Simulation summary

[r2SCAN+rVV10] In16O24F [R-3], no spin: V/N = 12.8 Å³/atom